Relaxed structures from a DFT study of Y on Al's site next to a vacancy of Al in Al2O3 (R-3c)

They can include metastable forms and reference structures, such as a clean host or a free molecule. Learned potentials proposed many of the starting structures, and made any amorphous part.

A periodic cell (Al74O114Y, charge -1), relaxed in r2SCAN:
189
Lattice="4.7594 10.9914 -4.332 7.1392 -9.6175 -4.332 -11.8986 -1.3739 -4.332" pbc="T T T"
O -0.73 -1.491 -11.894
O 1.642 0.118 -11.922
O -0.928 1.37 -11.902
Al -0.005 -0.017 -11.087
Al 0.014 -2.748 -10.581
Al -2.377 1.368 -10.589
Al 2.357 1.382 -10.585
O 5.461 -1.289 -9.799
O 3.277 0.011 -9.755
O -1.65 2.88 -9.756
O 0.899 4.15 -9.753
O -1.652 -5.397 -9.734
O -3.828 -4.137 -9.745
O 0.932 -4.128 -9.739
O -1.596 -2.888 -9.721
O 3.099 -2.857 -9.745
O 0.739 -1.256 -9.746
O -4.04 -1.234 -9.737
O -1.475 -0.009 -9.725
O -4.013 1.28 -9.72
O 0.709 1.269 -9.747
O 5.471 1.273 -9.697
O 3.089 2.875 -9.738
O -3.818 4.147 -9.739
O -1.591 5.449 -9.72
Al -4.779 -5.478 -8.993
Al -2.406 -1.426 -8.984
Al 0.004 -5.495 -8.896
Al 2.4 -1.359 -8.906
Al -0.012 2.748 -8.896
Al 4.746 2.731 -8.876
Al -4.742 2.763 -8.886
Al -2.224 7.026 -8.891
Al -4.776 -8.26 -8.441
Al -2.38 -4.145 -8.447
Al 2.391 -4.133 -8.424
Al 4.898 -0.059 -8.408
Al 9.411 -0.088 -8.401
Al -4.75 0.021 -8.447
Al 0.004 -0.008 -8.436
Al 2.39 4.134 -8.422
Al -2.375 4.167 -8.414
Al -4.745 8.241 -8.437
O -3.106 -2.654 -7.68
O -0.946 -9.602 -7.571
O -3.135 -8.34 -7.568
O -5.533 -6.794 -7.601
O -0.743 -6.752 -7.565
O 1.454 -5.501 -7.575
O -5.503 -4.286 -7.593
O -0.726 -4.246 -7.569
O 4.012 -4.247 -7.566
O 1.672 -2.643 -7.584
O -0.875 -1.413 -7.598
O 3.843 -1.376 -7.587
O -5.659 -1.306 -7.556
O 1.648 -0.112 -7.589
O -0.738 1.467 -7.578
O 4.033 1.488 -7.577
O 8.783 1.483 -7.584
O 1.453 2.748 -7.597
O -3.284 2.764 -7.597
O 6.216 2.773 -7.551
O -5.476 4.013 -7.572
O -0.727 4.001 -7.586
O 4.029 4.023 -7.565
O 8.778 3.999 -7.571
O -7.837 5.589 -7.559
O -3.101 5.619 -7.565
O 1.658 5.614 -7.624
O -5.667 6.876 -7.575
O -3.108 8.158 -7.615
O -3.332 -5.492 -7.547
O 6.358 -2.71 -7.463
O 8.684 -1.382 -7.459
O -3.15 -0.162 -7.471
O 6.372 -0.033 -7.457
O -5.483 1.488 -7.546
O -0.901 6.89 -7.457
Al -4.864 -2.779 -6.899
Al 2.393 1.372 -6.765
Al -7.184 -6.892 -6.745
Al -2.38 -6.864 -6.727
Al 2.365 -6.878 -6.737
Al 0.067 -2.793 -6.735
Al 4.754 -2.759 -6.735
Al 9.532 -2.744 -6.731
Al -7.184 1.389 -6.746
Al -2.38 1.386 -6.721
Al 7.132 1.379 -6.729
Al -4.749 5.503 -6.738
Al 0.026 5.456 -6.74
Al 4.793 5.493 -6.72
Al -2.454 9.619 -6.691
Al 7.136 -1.376 -6.472
Al -4.832 -5.632 -6.379
Al -2.219 -1.481 -6.37
Al 0.002 8.232 -6.384
Al 4.75 -5.507 -6.256
Al -7.249 -1.367 -6.323
Al 2.397 -1.367 -6.269
Al -9.547 2.765 -6.267
Al 2.356 -9.579 -6.228
Al -0.007 -5.505 -6.239
Al 0.013 2.743 -6.248
Al -4.756 2.765 -6.242
Al 4.754 2.754 -6.247
Al -2.401 6.824 -6.239
Al 2.436 6.884 -6.182
Al 7.161 6.905 -6.228
O -6.233 -2.652 -5.561
O -3.811 -3.667 -5.453
O -3.772 -2.191 -5.462
O -6.645 0.137 -5.458
O 0.734 6.748 -5.496
O 0.939 9.617 -5.478
O 3.103 -8.125 -5.396
O 0.906 -6.868 -5.389
O 5.67 -6.888 -5.416
O -1.66 -5.581 -5.395
O 3.105 -5.619 -5.404
O 7.845 -5.601 -5.421
O -8.748 -3.983 -5.416
O 0.765 -4.03 -5.41
O 5.442 -4.041 -5.376
O -1.36 -2.776 -5.395
O 3.289 -2.754 -5.415
O -8.842 -1.468 -5.435
O 0.759 -1.486 -5.414
O 5.488 -1.488 -5.38
O -1.681 0.037 -5.411
O 3.104 0.122 -5.442
O -8.664 1.423 -5.405
O 0.915 1.359 -5.425
O 5.672 1.426 -5.367
O -3.765 1.472 -5.43
O -6.417 2.639 -5.404
O -1.611 2.626 -5.402
O 3.091 2.65 -5.423
O -4.018 4.241 -5.407
O 0.741 4.231 -5.441
O 5.502 4.241 -5.397
O -1.46 5.476 -5.391
O 3.32 5.493 -5.405
O 5.509 6.767 -5.396
O 3.145 8.353 -5.353
Y -4.737 -0.392 -4.78
Al 4.757 -8.277 -4.569
Al 2.394 -4.141 -4.562
Al -9.529 0.019 -4.572
Al -0.005 -0.012 -4.567
Al 4.754 0.016 -4.629
Al -2.355 4.117 -4.556
Al 2.357 4.133 -4.574
Al 4.768 8.259 -4.536
Al -2.316 -4.077 -4.442
Al 2.37 -6.876 -4.085
Al 0.046 -2.742 -4.085
Al 4.729 -2.74 -4.119
Al -7.15 1.387 -4.076
Al -2.389 1.386 -4.072
Al 2.36 1.382 -4.115
Al 4.769 5.498 -4.078
Al -0.026 5.639 -4.089
O 3.998 -1.242 -3.293
O 1.456 0.005 -3.255
O -0.724 1.259 -3.26
O 3.998 1.274 -3.29
O 1.636 2.865 -3.262
O 3.828 4.13 -3.252
O 1.65 5.396 -3.268
O 1.669 -5.381 -3.232
O -0.875 -4.115 -3.218
O 3.841 -4.116 -3.236
O 1.668 -2.861 -3.241
O -0.695 -1.27 -3.239
O -3.224 0.017 -3.194
O -5.532 1.265 -3.201
O -3.113 2.86 -3.235
O -0.924 4.128 -3.247
O -3.064 -2.861 -3.075
O -5.504 -1.34 -3.004
Al 2.366 -1.374 -2.406
Al -2.317 -1.336 -2.354
Al -0.015 2.758 -2.43
Al 0.015 0.008 -1.913
O 0.926 -1.38 -1.081
O -1.617 -0.112 -1.064
O 0.722 1.497 -1.084

A periodic cell (Al74O114Y, charge -3), relaxed in r2SCAN:
189
Lattice="4.7594 10.9914 -4.332 7.1392 -9.6175 -4.332 -11.8986 -1.3739 -4.332" pbc="T T T"
O -0.73 -1.494 -11.913
O 1.638 0.107 -11.927
O -0.924 1.375 -11.908
Al -0.01 -0.019 -11.092
Al 0.011 -2.748 -10.591
Al -2.379 1.371 -10.588
Al 2.358 1.382 -10.589
O -1.634 -5.389 -9.759
O -3.823 -4.138 -9.763
O 0.745 -1.263 -9.751
O 5.451 -1.294 -9.784
O -1.455 -0.014 -9.754
O 3.271 0.009 -9.752
O 0.718 1.255 -9.751
O 0.917 4.079 -9.765
O 0.932 -4.127 -9.743
O -1.589 -2.878 -9.733
O 3.093 -2.859 -9.736
O -4.037 -1.243 -9.744
O -4.021 1.279 -9.738
O 5.469 1.275 -9.676
O -1.652 2.864 -9.749
O 3.106 2.858 -9.744
O -3.838 4.134 -9.741
O -1.648 5.408 -9.719
Al -2.405 -1.42 -8.956
Al -4.766 -5.463 -8.93
Al 0.003 -5.493 -8.893
Al 2.397 -1.36 -8.897
Al -4.744 2.748 -8.891
Al -0.004 2.742 -8.906
Al 4.745 2.738 -8.869
Al -2.218 7.009 -8.883
Al -4.774 -8.237 -8.431
Al -2.384 -4.145 -8.445
Al 2.387 -4.129 -8.417
Al 4.902 -0.059 -8.396
Al 9.407 -0.089 -8.418
Al -4.743 -0.021 -8.416
Al 0.005 -0.008 -8.442
Al 2.385 4.148 -8.441
Al -2.38 4.169 -8.424
Al -4.747 8.235 -8.444
O -3.061 -2.667 -7.678
O -0.948 -9.611 -7.57
O -3.129 -8.361 -7.576
O -5.507 -6.776 -7.572
O -0.741 -6.752 -7.569
O -3.297 -5.554 -7.647
O 1.456 -5.495 -7.572
O -5.495 -4.251 -7.593
O -0.717 -4.251 -7.578
O 4.012 -4.24 -7.559
O 1.663 -2.643 -7.579
O -0.863 -1.392 -7.593
O 3.839 -1.376 -7.585
O -3.073 -0.095 -7.6
O 1.651 -0.111 -7.587
O -0.718 1.484 -7.591
O 4.037 1.483 -7.567
O 8.784 1.486 -7.589
O 1.465 2.748 -7.591
O -3.287 2.775 -7.603
O -5.484 4.01 -7.57
O -0.726 4.005 -7.591
O 4.027 4.016 -7.567
O 8.788 4.015 -7.567
O -7.841 5.592 -7.573
O -3.112 5.612 -7.553
O 1.655 5.6 -7.601
O -5.672 6.871 -7.579
O -3.124 8.147 -7.597
O 6.355 -2.704 -7.465
O 8.684 -1.38 -7.47
O -5.667 -1.342 -7.539
O 6.378 -0.031 -7.454
O -5.481 1.482 -7.544
O 6.218 2.775 -7.545
O -0.923 6.882 -7.439
Al 2.398 1.373 -6.76
Al -7.151 -6.865 -6.73
Al -2.39 -6.864 -6.739
Al 2.364 -6.862 -6.723
Al 0.036 -2.784 -6.733
Al 4.759 -2.753 -6.713
Al 9.531 -2.737 -6.729
Al -7.193 1.383 -6.749
Al -2.367 1.396 -6.745
Al 7.137 1.378 -6.711
Al -4.758 5.499 -6.735
Al 0.024 5.455 -6.743
Al 4.773 5.5 -6.735
Al -2.464 9.611 -6.68
Al -4.708 -2.836 -6.613
Al 7.143 -1.378 -6.456
Al -2.247 -1.412 -6.352
Al -0.008 8.231 -6.39
Al -4.771 -5.551 -6.288
Al -7.213 -1.388 -6.326
Al 2.392 -1.371 -6.259
Al 0.021 2.748 -6.256
Al -9.558 2.777 -6.263
Al 2.434 6.866 -6.255
Al 2.35 -9.57 -6.209
Al -0.025 -5.501 -6.228
Al 4.757 -5.495 -6.248
Al -4.753 2.764 -6.249
Al 4.758 2.75 -6.242
Al -2.409 6.821 -6.232
Al 7.157 6.896 -6.232
O -3.721 -1.762 -5.568
O -4.014 -4.174 -5.537
O -6.244 -2.642 -5.486
O -6.7 0.151 -5.464
O 0.734 6.751 -5.505
O 0.937 9.618 -5.48
O 3.102 -8.114 -5.38
O 0.907 -6.854 -5.372
O 5.667 -6.883 -5.411
O -1.667 -5.602 -5.409
O 3.105 -5.608 -5.4
O 7.83 -5.602 -5.432
O -8.761 -3.99 -5.412
O 0.757 -4.029 -5.41
O 5.452 -4.039 -5.367
O -1.395 -2.786 -5.412
O 3.29 -2.749 -5.41
O -8.843 -1.476 -5.441
O 0.748 -1.491 -5.415
O 5.48 -1.487 -5.397
O -1.622 0.109 -5.433
O 3.111 0.118 -5.435
O -8.686 1.437 -5.401
O 0.929 1.366 -5.425
O 5.675 1.423 -5.361
O -3.744 1.486 -5.449
O -6.413 2.639 -5.402
O -1.602 2.654 -5.408
O 3.096 2.652 -5.42
O -4.022 4.243 -5.403
O 0.738 4.232 -5.436
O 5.497 4.24 -5.397
O -1.465 5.479 -5.382
O 3.316 5.491 -5.408
O 5.503 6.765 -5.399
O 3.131 8.347 -5.384
Y -4.792 -0.325 -4.731
Al 4.762 -8.272 -4.564
Al 2.392 -4.122 -4.557
Al -2.549 -4.038 -4.577
Al -9.533 0.012 -4.581
Al 0.004 -0.009 -4.575
Al 4.78 0.005 -4.601
Al 2.356 4.137 -4.575
Al 4.752 8.255 -4.553
Al -2.356 4.12 -4.55
Al 2.375 -6.867 -4.072
Al -0.012 -2.775 -4.092
Al 4.775 -2.73 -4.088
Al -7.168 1.394 -4.073
Al -2.377 1.386 -4.091
Al 2.366 1.38 -4.116
Al 4.765 5.497 -4.089
Al -0.026 5.647 -4.09
O -0.713 -1.266 -3.253
O 3.992 -1.25 -3.283
O 1.452 0.004 -3.259
O -0.718 1.269 -3.256
O 3.992 1.273 -3.294
O 1.636 2.866 -3.264
O 3.828 4.129 -3.255
O 1.649 5.398 -3.272
O 1.662 -5.378 -3.23
O -0.907 -4.125 -3.224
O 3.835 -4.11 -3.234
O 1.645 -2.862 -3.245
O -3.221 0.054 -3.17
O -5.562 1.298 -3.156
O -3.112 2.864 -3.236
O -0.925 4.133 -3.244
O -3.114 -2.858 -3.111
O -5.519 -1.332 -2.964
Al 2.362 -1.378 -2.411
Al -2.339 -1.336 -2.382
Al -0.013 2.765 -2.423
Al 0.004 0.009 -1.921
O 0.916 -1.382 -1.09
O -1.621 -0.114 -1.064
O 0.718 1.494 -1.087
